First-principles data

According to a tunnelling model on r²SCAN (VASP, relaxed, force limit: 0.01, spin orbit: False), In substituting for Si in plane 4 (site 8, 4 Si neighbors) at the a-Ti<sub>0.50</sub>Si<sub>0.50</sub>/Si interface, wide sample 9 has a log₁₀[ρ<sub>c</sub>/(Ω cm²)] of -9.22.

At the PET-MAD (a learned potential) level, a (11-23) GB in ruthenium decorated with S in void 3 and missing its tightly packed Ru atom shows a grain boundary segregation energy per defect of -0.832 eV, a grain boundary energy of 1.97 J/m2 and an excess volume ΔV/A of 0.865 Å.

According to PET-MAD (a learned potential), the Σ3(112) GB of W with C_i at site 1 and Cl_W at the loose site (2× cell) has a grain boundary segregation energy per defect of -1.53 eV and an excess volume ΔV/A of 1.02 Å.

According to PET-MAD (a learned potential, unrelaxed), sample 7 of silicon contacted by amorphous Ti<sub>0.50</sub>Si<sub>0.50</sub> with the Si atom at site 1 of plane 2 (adjacent to 1 Ti and 4 Si) replaced by P has an E<sub>seg</sub> (bulk → site) of -0.0433 eV.